Zn4SrSi3 in #123, Ba_Sr defect, 1-in-4 replacement by r2SCAN -> density of states N(E) averaged over approximately EF ± 0.4 eV 0.207 states/eV per atom
Sc3YMg3(0001) surface in #176, 10.5 Å thick film by LDA -> density of states N(E) averaged over approximately EF ± 0.2 eV 1.796 states/eV per atom
Cs2BaI4 in C2/m, (010) surface, 5.1 Å film by r2SCAN -> mean NN distance 3.469 Å, separation of the film's two opposite outermost atomic planes 5.181 Å, minimum distance between any two atoms 3.317 Å
Ca2HgI4 in R-3m, neutral Ca-on-I antisite (site 1 of 2), 28-atom cell by DSH -> calculated energy of the lowest unoccupied state relative to the highest occupied state 0.000 eV, max. atomic spin moment ms 0.048 Bohr magnetons
Li2CrCl4 in C2/c by PBEsol+U (remark: not the ground state) -> max. atomic spin moment ms 3.848 Bohr magnetons
Nb4Ta2CN5 in #187, Nb_Ta× defect, 48-atom supercell, elemental reference states by r2SCAN -> ΔEf 0.04 eV
Sc2MoGa5 in I4mm, (100) surface, 15.3 Å film by SG4 (remark: doubtful: it includes the strain energy of another functional's geometry) -> specific surface energy 1.53 J/m2
Ir4WMo3Zr4Hf4 in #215 by r2SCAN-L -> V/N 17.9 Å³ per atom
Nb2ZrP in #63, Hf_Nb defect, 1-in-12 replacement by HSE06 -> density of states N(E) averaged over approximately EF ± 0.4 eV 0.383 states/eV per atom
NaTl3Cu4Te2O12 in C2/m by PBEsol+DMFT (remark: not the ground state) -> maximum dynamically screened moment of a d shell in the paramagnetic state 0.873 Bohr magnetons, maximum equal-time d-shell moment 0.948 Bohr magnetons
Zr2O(110) surface in #58, 11.4 Å thick film by HSEsol -> density of states N(E) averaged over approximately EF ± 0.2 eV 0.505 states/eV per atom
NaCdSbS3 in C2/c, (110) surface, 8.5 Å film by HSE06 -> mean NN distance 2.510 Å, separation of the film's two opposite outermost atomic planes 7.737 Å, minimum distance between any two atoms 2.365 Å
ZnAu4PdMg2 in #123 by mBEEF -> density of states N(E) averaged over approximately EF ± 0.4 eV 0.296 states/eV per atom
PtLu2(010) surface in #62, 9.2 Å thick film by HSEsol -> calculated VBM–CBM gap 0.00 eV
CuSrBaAsO in #6 by SOGGA11 -> V/N 24.3 Å³ per atom
VHf3O8 in #12, v_O× defect (site 3 of 3), periodic cell with 36 atoms by HSE06 (remark: doubtful) -> calculated largest energy gap near the Fermi level 1.798 eV
NiPt2Co3Fe2 in #5, Li_Ni defect, 1-in-4 replacement by PBEsol -> a 5.163 Å, length of lattice vector b 5.166 Å, cell length c 7.620 Å, average bond length at the dopant site (12 nearest neighbors) 2.587 Å, atomic volume change ΔΩ/Ω0 0.159 %
GaTi2C(11-20) surface in #166, 6.1 Å thick film by PBEsol -> calculated VBM–CBM gap 0.00 eV
Zn8S3Se4Te in #6, Se_i× defect, 32-atom supercell, elemental reference states by optB86b-vdW (remark: doubtful: it includes the strain energy of another functional's geometry) -> ΔEf 2.49 eV
In3AgAuPtY3 in #143, Ag_In× defect, 27-atom supercell, elemental reference states by optPBE-vdW (remark: doubtful: it includes the strain energy of another functional's geometry) -> ΔEf 0.37 eV
MgScNi in P4/mmm, (110) surface, 6.7 Å film by HSE06 -> work function φ 3.52 eV
Zn2Rh3Mo(110) surface in #123, 4.0 Å thick film by PBEsol -> density of states N(E) averaged over approximately EF ± 0.2 eV 0.985 states/eV per atom
CoLaGe2(001) surface in #63, 10.5 Å thick film by r2SCAN -> work function φ 3.81 eV
Pd4Sc5Si6 in #12 by r2SCAN -> density of states N(E) averaged over approximately EF ± 0.4 eV 0.295 states/eV per atom
GaSc2YO in #63 by PBEsol -> calculated VBM–CBM gap 0.00 eV
Ni2MoSi3 in #160 by PBEsol -> V/N 13.5 Å³ per atom
ScLuLa4O9 in #8 by HSE06 -> calculated largest energy gap near the Fermi level 5.177 eV, calculated energy of the lowest unoccupied state relative to the highest occupied state 5.177 eV
Hg3Cd4Te7 in #160, Mn_Cd defect (site 3 of 4), 1-in-12 replacement by r2SCAN -> total magnetic moment per cell 5 Bohr magnetons, max. atomic spin moment ms 4.518 Bohr magnetons
AlCu2Ni in #139 by HSE06 -> density of states N(E) averaged over approximately EF ± 0.4 eV 0.313 states/eV per atom, Voigt–Reuss–Hill shear modulus 46.49 GPa, isotropic Young's modulus in the Voigt–Reuss–Hill (VRH) scheme 126.2 GPa, elastic constant C11 175.4 GPa, elastic constant C12 156.5 GPa, elastic constant C13 119.0 GPa
Ca2HgBr6 in C2/m, sheet, 2 layers by HSE12s+SOC -> IP 7.94 eV
GaAlRb2Se3S in #1 by r2SCAN -> bulk elastic modulus 16 GPa
In4As3Sb in #121, P_As defect (site 2 of 2), 1-in-12 replacement by HSE06 (remark: doubtful: it includes the strain energy of another functional's geometry) -> ΔE_sub 0.17 eV